DFT results

Q: What does SevenNet-0 (machine-learned potential) give for Cd substituting for Pd in PtPdSi2 (P21/m) (under -3% of biaxial strain in the (010) plane (on the ordered crystal's own axes), 1 in 8)?
A: The ΔE$_{sub}$ is 2.09 eV.

Q: What does PBE give for a Se-for-C substitution in trigonal C1 N2 Nb1 Ti2 (P3m1) (1 in 4)?
A: The ΔE$_{sub}$ is 2.90 eV.

Task: estimate the PBE+D4 result for a S-for-As substitution in CuPt-ordered Ga$_2$PAs (R3m) (1 in 7) (remark: doubtful: it includes the strain energy of another functional's geometry).
Answer: ΔE$_{sub}$ 0.05 eV

Task: estimate the PBE result for a Tl-for-Hg substitution (site 1 of 2) in tetragonal Hg5 In2 Te8 (I$\bar{4}$m2) (1 in 10) (remark: doubtful: it includes the strain energy of another functional's geometry).
Answer: ΔE$_{sub}$ 0.46 eV

Task: estimate the r²SCAN+SOC result for Ti substituting for Hf in HfNbC2 (P4/mmm) (1 in 8) (remark: doubtful: it includes the strain energy of another functional's geometry).
Answer: ΔE$_{sub}$ 0.20 eV

Task: estimate the PET-OMAD-S (machine-learned potential) result for a Hf-for-Zr substitution in monoclinic N3 Ti2 Zr1 (C2/m) (1 in 5).
Answer: ΔE$_{sub}$ -0.13 eV

Task: estimate the LDA result for a Sb-for-Si substitution (site 1 of 2) in tetragonal O8 Sc1 Si2 Ta1 (I$\bar{4}$m2) (1 in 6) (remark: doubtful: it includes the strain energy of another functional's geometry).
Answer: ΔE$_{sub}$ 7.80 eV

Q: What does LDA give for an Al-for-Si substitution in iron orthosilicate spinel (1 in 4)?
A: The ΔE$_{sub}$ is -0.31 eV.

Task: estimate the RPBE result for an In-for-Pb substitution (site 1 of 2) in monoclinic Pb4 Se5 Sn1 (C2/m) (1 in 12) (remark: doubtful: it includes the strain energy of another functional's geometry).
Answer: ΔE$_{sub}$ 0.62 eV

Task: estimate the PBE+D3(BJ) result for an As-for-Se substitution in trigonal S3 Se1 W2 (P3m1) (1 in 4).
Answer: ΔE$_{sub}$ 1.59 eV

Task: estimate the r²SCAN result for a N-for-C substitution (next to 4 Si) in monoclinic C5 Nb1 Si4 (Cm) (1 in 25) (remark: doubtful: it includes the strain energy of another functional's geometry).
Answer: ΔE$_{sub}$ -0.99 eV

Q: What does PBE+D3(BJ) give for a substitutional I impurity in trigonal selenium (1 in 27)?
A: The ΔE$_{sub}$ is 0.52 eV.